{"compound": "gaseous Ti(NH2)2(NMe2)2", "system": "name: diamidobis(dimethylamido)titanium", "method": "ωB97M-V//ωB97X-D3(BJ)", "energy change on structural relaxation of the cation after vertical ionization [eV]": -0.81}
{"compound": "clean Cu(111)", "system": "reaction Hf(NMe2)4 → C8H23HfN4* + H* (by C-H scission; Hf(NMe2)4 = tetrakis(dimethylamido)hafnium) at a full inhibitor layer of 1,3-dimethylimidazol-2-ylidene (bound by IMe → C5H7N2* + ½ H2; 3.4 per nm²), in-plane cell area 1.48 nm²", "method": "optB88-vdW//r²SCAN+rVV10", "remark": "not checked against measurements; its electronic state is in doubt; the inhibitors move aside, over an unknown barrier", "ETS − E(separated reactants) [eV]": 1.06, "transition-state energy relative to the adsorbed state [eV]": 2.00}
{"compound": "clean Ru(0001)", "system": "reaction Hf(NMe2)4 → Hf(NMe2)3* + NMe2* (Hf(NMe2)4 = tetrakis(dimethylamido)hafnium) at a full inhibitor layer of ethanethiol (bound by EtSH → C2H5S* + ½ H2; 6.3 per nm²), less one molecule per cell,, 1.57 nm² surface unit cell, gas-phase pressure of 10 Pa", "method": "transition-state theory on rev-vdW-DF2//r²SCAN+rVV10", "remark": "not checked against measurements; a structure isn't fully relaxed; from a constrained structure, not a true saddle; the final products' energy is unknown; the inhibitors move aside, over an unknown barrier; with estimated vibrations", "base-10 logarithm of the per-site net rate in s⁻¹ at 150 °C, assuming no competing reactions": -41.9, "base-10 logarithm of the per-site net rate in s⁻¹ at 250 °C, assuming no competing reactions": -35.2, "base-10 logarithm of the per-site net rate in s⁻¹ at 350 °C, assuming no competing reactions": -30.6}
{"compound": "polar orthorhombic (Pca21) Hf0.75Zr0.25O2 with Al on 12.5% of the cation sites and compensating vacancies on 3.12% of the O sites", "system": "stress-free, one quasi-random Hf21Zr7Al4O62 cell", "method": "DFT-r2SCAN", "remark": "not checked against measurements", "average high-frequency dielectric constant ε∞": 4.53}
{"compound": "gaseous Bi(NH2)", "system": "name: amidobismuth", "method": "binary-encounter-Bethe (BEB) theory on Hartree-Fock orbitals with an ωB97M-V threshold", "remark": "not checked against measurements", "8 eV total electron ionisation (EI) cross-section [Å²]": 0.105, "10 eV total electron ionisation (EI) cross-section [Å²]": 0.802, "12 eV total electron ionisation (EI) cross-section [Å²]": 1.64, "15 eV total electron ionisation (EI) cross-section [Å²]": 2.91, "20 eV total electron ionisation (EI) cross-section [Å²]": 4.57, "30 eV total electron ionisation (EI) cross-section [Å²]": 6.56}
{"compound": "adlayer of atomic Si on Si-terminated HfSi(210) (axes b < c < a)", "system": "slab cell with a surface area of 1.07 nm²", "method": "rev-vdW-DF2", "remark": "lies above a mixture of thinner and denser layers in rev-vdW-DF2", "work function at a coverage of 3.7 per nm² [eV]": 4.72, "mean Bader charge per adsorbate at 3.7 per nm² [e]": -0.25, "work function at a coverage of 5.6 per nm² [eV]": 5.07, "mean Bader charge per adsorbate at 5.6 per nm² [e]": -0.26, "work function at a coverage of 7.5 per nm² [eV]": 4.82, "mean Bader charge per adsorbate at 7.5 per nm² [e]": -0.22}
{"compound": "hexagonal AlN", "space_group": "P6_3mc, no. 186", "system": "interstitial lithium at an IDB*-type inversion domain boundary on the (10-10) plane, q = +1", "method": "HSE06 on r²SCAN geometries", "remark": "not checked against measurements", "ΔE_seg, most favourable site in the fault, negative values favouring segregation [eV]": -0.455}
{"compound": "low-density a-InGaZnO4 (ρ = 4.75 g/cm³)", "system": "O atom (neighbours Ga at 1.91 Å (which has 4 O), Zn at 2.02 Å (4 O), In at 2.18 Å (4 O), In at 2.21 Å (5 O); 3.13 Å from the defect) at an O vacancy holding one H (charge 0; as H on metal; the missing O was bonded to 1 In, 1 Ga and 1 Zn; nearest metals In at 1.7 Å, Zn at 2.2 Å, Zn at 3.2 Å, In at 3.4 Å and Ga at 3.4 Å)", "method": "DFT-r2SCAN", "remark": "not checked against measurements; a learned potential made the glass; this form is never the stable one in HSE06", "¹⁷O Fermi contact term [MHz]": -63.5, "¹⁷O hyperfine tensor eigenvalue closest to zero [MHz]": -52.5, "¹⁷O hyperfine principal value (intermediate in magnitude) [MHz]": -52.9, "oxygen-17 principal hyperfine parameter A of largest magnitude [MHz]": -85.1}
{"compound": "polar orthorhombic (Pca21) HfO2", "system": "(011) film at +2% biaxial strain, single domain, axis 1 the long one and 3 along the polarization as counted from fluorite", "method": "r²SCAN+rVV10", "remark": "not checked against measurements", "elastic stiffness constant C44 [GPa]": 95, "elastic stiffness constant C55 [GPa]": 79, "elastic stiffness constant C66 [GPa]": 127}
{"compound": "reaction MoCp(CO)2(NO)* → MoCp(CO)(NO)* + CO* on Mo(110) precovered with 1.7 (Cp) per nm²", "system": "slab cell with a surface area of 1.75 nm²", "method": "rev-vdW-DF2", "remark": "this method missed its lab check on clean surfaces' barriers; an adsorbed state may be short-lived; it may split as it lands", "forward activation barrier from the adsorbed reactant [eV]": 0.49}
{"compound": "a-La2O3/a-SiO2 stack", "system": "O atom (bonded to 4 La at 2.31 to 2.96 Å; 5.3 Å into the amorphous La2O3 from the interface) in a stack", "method": "r²SCAN ΔSCF on HSE06 geometries", "remark": "atoms' shifts narrowly missed their lab check; one small model of the interface", "ΔEB(O 1s) referenced to the average line position inside the a-La2O3 layer [eV]": -0.16}
{"compound": "adsorbed O3 on Ir(111) with preadsorbed O at 5.8 atoms/nm²", "system": "slab cell with a surface area of 1.03 nm²", "method": "r²SCAN+rVV10//rev-vdW-DF2", "remark": "the same calculation in rev-vdW-DF2 missed its lab check on clean surfaces; an adsorbed state may be short-lived; it may split as it lands", "adsorption energy (negative values indicate binding) [eV]": -2.88, "coverage-induced change in adsorption energy from the clean surface (positive if weaker) [eV]": 0.19}
{"compound": "nitrogen substituting for oxygen in amorphous indium gallium zinc oxide (In:Ga:Zn = 3:1:2)", "system": "O site with Ga–O = 1.80 Å and In–O = 2.07, 2.24 Å before defect formation", "method": "HISS", "remark": "a learned potential made the glass; not checked against measurements, and a related check on crystals missed; a single hole may be bound too weakly; one site in one model", "(+/0) defect level below the bottom of the conduction band [eV]": 0.59, "(0/-) defect level below the bottom of the conduction band [eV]": 0.72, "(+/0) defect level above the top of the valence band [eV]": 2.53, "(0/-) defect level above the top of the valence band [eV]": 2.39}
{"compound": "dissociation of adsorbed SiH3Cl into SiH2Cl* and H* on Si-terminated NiSi2(111)", "method": "rev-vdW-DF2", "d(Si–H) at the transition state for the bond being cleaved [Å]": 1.66, "ν_imag of the transition state (magnitude, slab frozen) [cm-1]": 236, "net charge on the adsorbate at the saddle point (Bader partitioning) [e]": -0.24, "ΔZPE‡ (forward) [eV]": -0.09}
{"compound": "gas-phase dissociation Ru(allyl)(CO) → Ru(CO) + allyl", "method": "r²SCAN-D4//ωB97X-D3(BJ)", "remark": "not checked against measurements", "bond dissociation energy (BDE) at 0 K [eV]": 2.78}
{"compound": "amorphous Si3N4 with 4.3 NH2 and 4.3 NH per nm²", "system": "reaction N-H* + MoO2(acac)2 → N-MoO2(acac)* + Hacac (MoO2(acac)2 = bis(acetylacetonato)dioxomolybdenum) at a full inhibitor layer of acetic acid (bound by AcOH + NH2* → C2H3O2* + NH3; 4.3 per nm²), less one molecule per cell,, 1.16 nm² cell", "method": "HSE06-D3(BJ)//r²SCAN+rVV10", "remark": "not checked against measurements; its edge-sharing tetrahedra may be unusually reactive; one patch of a glass that a learned potential made; the slab has a lower form", "ETS − E(separated reactants) [eV]": 0.46, "ΔETS, inhibited minus uninhibited surface, each at its best site [eV]": 1.16, "adsorbed-product state energy with respect to the isolated reactants [eV]": -0.82, "reaction energy including product desorption, relative to the separated reactants [eV]": -0.26}
{"compound": "Si(100)-2×1 surface saturated with H–Si–Si–OH dimers, all oriented the same way within a row", "system": "reacted Cl2 (split into 2 × Cl (on Si)), surface coverage 0.85 nm⁻²", "method": "r²SCAN on r²SCAN+rVV10 geometries", "remark": "other products may be lower", "adsorption-induced vacuum level shift ΔE_vac (relative to the surface without adsorbate) [eV]": 0.30}
{"compound": "a-Ta2O5 (4.7 OH/nm²)", "system": "reaction O-H* + MoO2Cl2 → O-MoO2Cl* + HCl at a full inhibitor layer of acetic acid (bound by AcOH + OH* → C2H3O2* + H2O; 3.9 per nm²), less one molecule per cell,, in-plane cell area 1.27 nm²", "method": "ωB97M-V//r²SCAN+rVV10", "remark": "not checked against measurements; from a constrained structure, not a true saddle; one patch of a glass that a learned potential made; the slab has a lower form", "ETS − E(separated reactants) [eV]": -0.37, "transition-state energy relative to the adsorbed state [eV]": 1.44, "ΔETS, inhibited minus uninhibited surface, each at its best site [eV]": 0.74}
{"compound": "SiBr2Cl2(a) → SiBrCl2(a) + Br(a) on the Si-terminated (112) face of the tetragonal polymorph of WSi2", "method": "rev-vdW-DF2", "remark": "not checked against measurements", "ΔrE for separately adsorbed species [eV]": -1.62}
{"compound": "Al2O3/Si(001)", "system": "O atom (bonded to 1 Si at 1.63 Å and 1 Al at 1.73 Å with an angle of 161°; 3.3 Å from the defect's centre; 1.2 Å into the amorphous Al2O3 from the interface) at a Si dangling bond (backed by three Si) (charge -1; 0.2 Å into the Si from the interface) in a stack", "method": "PBEsol ΔSCF on HSE06 geometries", "remark": "atoms' shifts narrowly missed their lab check; one small model of the interface", "O 1s CLS vs. mean BE inside defect-free a-Al2O3 [eV]": -1.48, "initial-state part of ΔEB(O 1s) w.r.t. the mean EB of interior sites in amorphous Al2O3 with the defect absent [eV]": -0.78, "final-state contribution to the O 1s core-level shift relative to the mean line inside defect-free amorphous Al2O3 [eV]": -0.70}
{"compound": "two-atom system of uncharged Mg and Sc in free space", "system": "lowest-lying state found, taken as positive with the positive pole at Sc", "method": "scalar-relativistic r²SCAN", "permanent dipole moment (PDM) at R = 0.15 Å [D]": -1.69, "permanent dipole moment (PDM) at R = 0.2 Å [D]": -3.43, "permanent dipole moment (PDM) at R = 0.25 Å [D]": -3.91, "permanent dipole moment (PDM) at R = 0.3 Å [D]": 3.48, "permanent dipole moment (PDM) at R = 0.35 Å [D]": 3.82, "permanent dipole moment (PDM) at R = 0.4 Å [D]": 0.63}
{"compound": "C2H5* dissociation to CH3CH* + H* on the CoAl(110) surface exposing both Al and Co", "method": "optB88-vdW//rev-vdW-DF2", "remark": "the same calculation in rev-vdW-DF2 missed its lab check", "forward activation barrier from the adsorbed reactant [eV]": 0.30}
{"compound": "aqueous reaction of water with the MoO3 model cluster MoO2(OH)-OMoO2OH that breaks the Mo–O bond", "system": "3 extra explicit H2O, pure water, hydrolysis reaction", "method": "ωB97M-V/SMD//B3LYP-D4", "remark": "this method missed its lab check; rough, as its top isn't a saddle; the metal has fewer neighbors than in many solids, so may react far more easily than its film; the metal may hold too few waters; ωB97M-V's barriers on metals are below measured ones; forms with a further bridge, which can be much lower, were left out", "Gibbs energy of activation at 25 °C taken as the largest increase from the reactants or any preceding minimum [kJ/mol]": 25.4, "base-10 logarithm of the per-bond Eyring rate (s⁻¹) in neat water at 25 °C": 8.3}
{"compound": "amorphous WO3 with 4.1 OH per nm² (a model of tungsten's native oxide)", "system": "reaction Hacac → acac* + H* (by O-H scission; Hacac = acetylacetone (enol)), 1.46 nm² cell, gas at 10 Pa", "method": "transition-state theory on ωB97M-V//r²SCAN+rVV10", "remark": "r2SCAN+rVV10 missed its lab check on sticking probabilities; from a constrained structure, not a true saddle; one patch of a glass that a learned potential made; with estimated vibrations", "Arrhenius activation energy for reaction from the adsorbed state (250 °C) [eV]": 0.89, "decadic logarithm of the rate coefficient in s⁻¹ for reaction out of the adsorbed state at 250 °C": 4.4, "log10(k_rev/s⁻¹) at 250 °C": 2.9, "log10 of the forward rate per site in s⁻¹ at 250 °C, ignoring the reverse reaction": -0.7}
{"compound": "NaLi5Sn4", "space_group": "R3m", "system": "r2SCAN structure", "method": "LAK + Boltzmann transport with a constant mean free path", "remark": "the same calculation in r2SCAN missed its lab check", "Hall carrier density at 295 K from the absolute value of the average Hall coefficient [×10²² cm⁻³]": 0.617, "ratio of Hall mobility to mean free path (in nm) at 295 K [cm²/(V s)]": 2.86}
{"compound": "ZnO", "system": "C dopant on an O site (C_O), most stable geometry for each charge state", "method": "DFT-HSE06", "remark": "not checked against measurements", "Fermi level above EV at which the stable charge state changes between 0 and -1, for a hydrostatic volume change of -1.5% [eV]": 2.222, "Fermi level above EV at which the stable charge state changes between 0 and -1, for a hydrostatic volume change of +1.5% [eV]": 2.228, "CTL (0/-1) referenced to the valence band edge, +2% in-plane biaxial strain on (001) [eV]": 2.242, "thermodynamic transition level (0/-1) relative to the valence band maximum, uniaxial stress along [100] giving -1% strain, energetically preferred orientation [eV]": 2.217, "thermodynamic transition level (0/-1) relative to the valence band maximum, uniaxial stress along [100] giving +1% strain, energetically preferred orientation [eV]": 2.212}
{"compound": "Heusler Ni2ZrGa", "space_group": "Fm-3m, no. 225", "system": "relaxed using the r2SCAN functional", "method": "DFT-PBEsol", "remark": "the lattice has imaginary phonons at 295 K in one or more functionals", "ρ₀λ product (constant mean free path approximation) [×10⁻¹⁶ Ω m²]": 9.87}
{"compound": "Ti(C5H5)Cl3(ad) + AlH2(ad) → Ti(C5H5)Cl2(ad) + AlH2Cl(ad) on γ-TiAl(110) (Al-terminated)", "method": "harmonic transition-state theory on RPBE//rev-vdW-DF2", "remark": "a bond is so stretched that an adsorbate may be little more than its pieces; may include the slab's own magnetism", "log10(k_rev/s⁻¹) at 300 °C, per site at unit coverages": 2.4}
{"compound": "diamond (C)", "system": "Re substitutional (Re_C), most stable geometry for each charge state", "method": "DFT-r2SCAN", "(+/0) defect level above the top of the valence band [eV]": 1.12, "shift per unit pressure of the (+1/0) defect level measured from the valence band edge, ET − EV [meV/GPa]": 0, "pressure coefficient of EC − ε(+1/0) [meV/GPa]": 5}
{"compound": "bare, unpassivated (0001) surface of the α polymorph of Al2O3", "system": "surface Al atom (bonded to 3 O, and to N of the adsorbate; 0.3 Å above the adsorbate-free surface's top heavy atom) beside intact adsorbed NH3, surface coverage 0.73 nm⁻²", "method": "r²SCAN ΔSCF on r²SCAN+rVV10 geometries", "remark": "its calibration, in a metal, may not carry over", "BE(Al 2p3/2) relative to E_vac of the surface prior to adsorption (single-line experimental calibration) [eV]": 78.43}
{"compound": "a shorted capacitor of tetragonal (P4mm) BaTiO3 (001) between RuO2-ended SrRuO3(001) electrodes", "system": "17 cation planes thick, ending in BaO, cubic perovskite SrRuO3 strained to fit the film, abrupt single-domain model, with Pb in place of all the outermost cations at its top interface, polarized toward the top interface, at the interface that the polarization points toward", "method": "r²SCAN+rVV10", "remark": "not checked against measurements", "areal density of contacts between oxygen in the film and ruthenium in the electrode [per nm²]": 6.4, "shortest O(film)–Ru(electrode) distance [Å]": 2.00, "average O(film)–Ru(electrode) bond length [Å]": 2.00, "areal density of contacts between lead in the film and ruthenium in the electrode [per nm²]": 25.4, "shortest Pb(film)–Ru(electrode) distance [Å]": 3.40, "average Pb(film)–Ru(electrode) bond length [Å]": 3.40}
{"compound": "Ta(NtBu)(NEt2)3 adsorbed on TiN(111), with a full layer of O in the places of the next N", "system": "coverage 0.68 per nm², intact", "method": "vdW-DF2", "remark": "not checked against measurements; an idealized termination; a bond of the surface opens", "E_ads (negative for stable adsorption) [eV]": -2.31}